{"formula": "hafnium zirconate", "sg": "#7", "case": "F_O–Ta_Hf complex, polar orthorhombic phase, Hf and Zr in alternate (001) planes, charge -1, spin 1/2, on the O site with 2 Hf and 2 Zr at a mean 2.19 Å, about C1 symmetry, nucleus: Zr with 6 O at 1.99 to 2.29 Å and 1 F at 2.33 Å, 3.88 Å from the atom with the most spin", "xc": "HSE", "remark": "not checked against measurements; this charge is never the stable one", "⁹¹Zr nuclear quadrupole coupling constant (NQCC) [MHz]": 26.0, "quadrupole asymmetry parameter": 0.57}
{"formula": "monoclinic zirconium oxide", "case": "Al_Zr–Cl_O complex, charge -1, spin 1/2, on the O site with 3 Zr at a mean 2.09 Å, about C1 symmetry, nucleus: Zr with 7 O at 2.05 to 2.31 Å, 5.65 Å from the atom with the most spin", "xc": "r²SCAN on HSE06 geometries", "remark": "not checked against measurements", "⁹¹Zr nuclear quadrupole coupling constant (NQCC) [MHz]": -25.5}
{"formula": "aluminium nitride", "case": "Ti_Al–Zr_Al complex, charge -1, spin 1/2, about Cs symmetry, nucleus: Zr with 5 N at 2.09 to 2.59 Å, part of the defect and with the most spin", "xc": "r²SCAN on HSE06 geometries", "remark": "not checked against measurements; the ground state is unsure", "⁹¹Zr nuclear quadrupole coupling constant (NQCC) [MHz]": 34.3}
{"formula": "zirconium orthosilicate", "sg": "#141", "case": "point defect F_O, charge 0, spin 1/2, about Cs symmetry, nucleus: Zr with 7 O at 2.06 to 2.28 Å and 1 F at 2.28 Å, 3.91 Å from the atom with the most spin", "xc": "PBEsol on HSE06 geometries", "remark": "not checked against measurements; this charge is never the stable one", "⁹¹Zr nuclear quadrupole coupling constant (NQCC) [MHz]": -34.9}